DFT results

Formula & System & Theory & Remark & Result \\
\hline
underdense amorphous InGaZnO4 of density 5.53 g/cm³ & O atom (bonded to 2 In and 2 Zn; 3.74 Å from the defect) at an O vacancy holding two H (charge +2; as one H on metal and a hydroxyl; the missing O was bonded to 4 In; nearest metals In at 2.3 Å, In at 2.3 Å, In at 2.3 Å, In at 2.6 Å and Ga at 3.6 Å) & r2SCAN & such values missed their lab check; a learned potential made the glass & ¹⁷O quadrupolar coupling constant C_Q 1.08 MHz; asymmetry parameter of the nuclear quadrupole interaction 0.31 \\
In-Ga-O in the amorphous phase (In:Ga at. ratio 1:2) & O atom (bonded to 3 Ga; 3.62 Å from the defect) at an O vacancy holding two H (charge +2; as one H on metal and a hydroxyl; the missing O was bonded to 4 Ga; nearest metals Ga at 1.8 Å, Ga at 2.0 Å, Ga at 2.2 Å, Ga at 2.2 Å and Ga at 3.3 Å) & LAK on r²SCAN geometries & such values missed their lab check; a learned potential made the glass & ¹⁷O quadrupolar coupling constant C_Q 5.78 MHz \\
a-InGaZnO (In:Ga:Zn = 5:1:3) & O atom (bonded to 3 In and 1 Zn at 2.00 to 2.22 Å), quenched sample no. 2, free of defects & LAK on r²SCAN geometries & such values missed their lab check; a learned potential made the glass; the sign means little, as η is near 1 & ¹⁷O quadrupolar coupling constant C_Q 2.09 MHz \\
amorphous In-Zn oxide (In:Zn = 1:3) & O atom (bonded to 4 Zn; 3.73 Å from the defect) at interstitial H (charge -1; as H on metal; nearest metals Zn at 1.7 Å, Zn at 1.7 Å, Zn at 2.5 Å, Zn at 2.7 Å and Zn at 2.8 Å) & LAK on r²SCAN geometries & such values missed their lab check; a learned potential made the glass; usually not the lowest form at this charge & ¹⁷O quadrupolar coupling constant C_Q 1.45 MHz \\
amorphous In-Zn oxide (In:Zn = 2:1) & O atom (bonded to 2 In and 2 Zn; 3.51 Å from the defect) at interstitial H (charge +1; as a hydroxyl; nearest metals Zn at 2.4 Å, In at 2.7 Å, In at 2.7 Å, Zn at 2.8 Å and In at 2.9 Å) & r2SCAN & such values missed their lab check; a learned potential made the glass; includes a lasting rearrangement of the glass; the sign means little, as η is near 1 & ¹⁷O quadrupolar coupling constant C_Q 3.26 MHz; asymmetry parameter of the nuclear quadrupole interaction 0.95 \\
a-InGaZnO (In:Ga:Zn = 1:1:2) & O atom (neighbours Zn at 1.93 Å (which has 4 O), In at 2.08 Å (5 O), In at 2.17 Å (6 O); 3.85 Å from the defect) at an O vacancy holding two H (charge 0; as two H on metals; the missing O was bonded to 3 In and 1 Zn; nearest metals In at 2.1 Å, Zn at 2.3 Å, In at 2.5 Å, In at 2.6 Å and Zn at 3.4 Å) & LAK on r²SCAN geometries & such values missed their lab check; a learned potential made the glass; includes a lasting rearrangement of the glass & ¹⁷O quadrupolar coupling constant C_Q 4.00 MHz; asymmetry parameter of the nuclear quadrupole interaction 0.52 \\
amorphous In-Ga-Zn oxide (In:Ga:Zn = 3:1:2) & O atom (bonded to 2 In and 2 Zn; 3.57 Å from the defect) at interstitial H (charge -1; as H on metal; nearest metals Ga at 1.6 Å, Zn at 2.1 Å, In at 3.1 Å, Zn at 3.2 Å and In at 3.3 Å) & HSE06 on r²SCAN geometries & such values missed their lab check; a learned potential made the glass; usually not the lowest form at this charge; includes a lasting rearrangement of the glass & ¹⁷O quadrupolar coupling constant C_Q 2.83 MHz \\
a-InGaZnO (In:Ga:Zn = 2:1:1) & O atom (bonded to 2 In and 2 Zn; 3.91 Å from the defect) at an O vacancy holding one H (charge +1; as H on metal; the missing O was bonded to 2 In and 1 Ga; nearest metals In at 2.1 Å, In at 2.4 Å, Zn at 2.6 Å, Ga at 2.7 Å and Zn at 3.1 Å) & LAK on r²SCAN geometries & such values missed their lab check; a learned potential made the glass & ¹⁷O quadrupolar coupling constant C_Q -3.62 MHz \\
a-InGaZnO (In:Ga:Zn = 1:3:2) & O atom (bonded to 1 In, 2 Ga and 1 Zn; 2.95 Å from the defect) at an O vacancy holding two H (charge +2; as one H on metal and a hydroxyl; the missing O was bonded to 2 In and 1 Ga; nearest metals Ga at 1.9 Å, In at 2.1 Å, In at 2.2 Å, Ga at 3.2 Å and Ga at 3.2 Å) & r2SCAN & such values missed their lab check; a learned potential made the glass & ¹⁷O quadrupolar coupling constant C_Q -1.49 MHz; asymmetry parameter of the nuclear quadrupole interaction 0.43 \\
amorphous In-Ga oxide (In:Ga = 1:5) & O atom (bonded to 1 In and 2 Ga at 1.79 to 2.15 Å), defect-free, quenched sample 1 & HSE06 on r²SCAN geometries & such values missed their lab check; a learned potential made the glass & ¹⁷O quadrupolar coupling constant C_Q 5.72 MHz \\